{"formula": "one Ir atom on suspended single-layer 1T-PtSe2 with a closest-spaced pair of V_Se, one per face", "case": "activated state for permeation through the membrane", "xc": "r2SCAN+rVV10", "energy required to deform the sheet [eV]": 1.00}
{"formula": "amorphous Ga-Zn-O with Ga:Zn = 1:5", "case": "H atom (neighbours Ga at 1.60 Å (which has 3 O), Zn at 2.14 Å (4 O), Zn at 2.25 Å (3 O); nearest O at 2.59 and 2.68 Å) at an O vacancy holding one H (charge 0; as H on metal; the missing O was bonded to 1 Ga and 3 Zn; nearest metals Ga at 1.7 Å, Zn at 2.2 Å, Zn at 2.3 Å, Zn at 2.7 Å and Zn at 3.3 Å)", "xc": "r²SCAN", "remark": "a learned potential made the glass; it may ionize in a larger cell; this form is never the stable one in HSE06", "l = 0 component of the spin population in the atom's PAW augmentation sphere [electrons]": 0.003}
{"formula": "amorphous Al2O3 with 7.2 OH per nm²", "case": "surface O atom (bonded to 2 Al, and to Ti of the adsorbate; 1.8 Å below the adsorbate-free surface's top heavy atom) beside intact adsorbed TiBr4, coverage 0.90 per nm²", "xc": "r2SCAN on r2SCAN+rVV10 geometries", "remark": "one small patch, and a learned potential made the glass; the surface is metastable, as it has a lower form; partly dissociated, with a bond stretched by over 18%; a bond of the surface opens", "ground-state q_Bader(O) [e]": -1.50, "Bader charge of O with the core hole (hole charge included) [e]": -0.90}
{"formula": "nickel substituted for one silicon atom 1.4 Å beneath the silicon-terminated (011) surface of RhSi with the MnP-type structure", "case": "b < a < c setting", "xc": "rev-vdW-DF2", "height of Ni relative to the top atomic plane of the clean surface [Å]": -1.47, "Ni off-centering distance [Å]": 0.14, "shortest d(Ni–Si) [Å]": 2.30, "shortest d(Ni–Rh) [Å]": 2.49, "Bader effective charge of Ni [e]": -0.07, "maximum relaxation distance of any host atom [Å]": 0.20}
{"formula": "diamond cubic Si", "sg": "Fd-3m", "case": "S on Si's site", "xc": "HSE06", "remark": "unreliable, as a larger cell changes the relaxation energy greatly", "⟨ħω⟩ (e⁻ capture, initial q = +2) [meV]": 41}
{"formula": "CH2C(N)CH2O adsorbed on the Cu (111) facet", "xc": "rev-vdW-DF2", "remark": "this method missed its lab check", "formation energy with CH4(g), NH3(g), H2O(g) and H2(g) as reference species [eV]": 4.83}
{"formula": "gas-phase dissociative ionization e⁻ + GeH2(OMe2) → GeH(OMe2) + H⁺ + 2 e⁻", "xc": "B2GP-PLYP-D3(BJ)//ωB97X-D3(BJ)", "remark": "not checked against measurements", "thermodynamic threshold energy at 0 K [eV]": 16.51}
{"formula": "amorphous In2O3 (a-In2O3)", "case": "O atom (bonded to 4 In; 3.67 Å from the defect) at interstitial H (charge -1; as a hydroxyl; nearest metals In at 2.7 Å, In at 2.9 Å, In at 2.9 Å, In at 3.0 Å and In at 3.2 Å)", "xc": "LAK on r2SCAN geometries", "remark": "such values missed their lab check; a learned potential made the glass; the structure isn't a minimum in HSE06; it may ionize in a larger cell; metals trap two of the electrons, and in HSE06 such forms are almost never as stable as charge +1; includes a lasting rearrangement of the glass", "¹⁷O QCC (C_Q) [MHz]": -1.50}